r²SCAN+rVV10 run on freestanding (011)-oriented ZrO₂ thin film 6 cation layers thick, cut from the ferroelectric orthorhombic Pca2_1 phase, polar axis [001], coverage of 3 H₂O per 38 Å² on each face, with 1 H⁺ per 38 Å² shifted from the positive face to the negative face (remark: not checked against measurements; some molecules are loosely bound and turn easily; sensitive to the arrangement of H; the k-mesh can miss a band edge) finished: ionisation energy (polarization's negative face) = 6.84 eV, electron affinity (polarization's positive face) = 1.55 eV, electron affinity (polarization's negative face) = 2.33 eV
r²SCAN+rVV10 run on unsupported 6-cation-layer HfO₂ (111) slab cleaved from the monoclinic P21/c phase, bare, doped with 2 N for O and 1 O vacancy per 49 Å² cell, dopants in the second cation layer (remark: not checked against measurements; includes a lasting rearrangement of the host; includes a move of the O vacancy to the surface; the k-mesh can miss a band edge) finished: ionisation energy (face near the dopants) = 6.35 eV, ionisation energy (far face) = 7.12 eV, electron affinity (face near the dopants) = 2.28 eV, electron affinity (far face) = 3.06 eV, theoretical band gap (counting any surface states) = 4.07 eV
one-shot HSE06 on r²SCAN+rVV10 orbitals and geometries run on unsupported 8-cation-layer Hf₀.₅Zr₀.₅O₂ (110) slab cleaved from the monoclinic P21/c phase, alternating Hf and Zr planes, 1 NH₃ adsorbed per 38 Å² cell on each surface (remark: not checked against measurements; sensitive to the arrangement of H; the k-mesh can miss a band edge) finished: ionisation energy (face with the higher vacuum level) = 5.57 eV, ionisation energy (face with the lower vacuum level) = 5.40 eV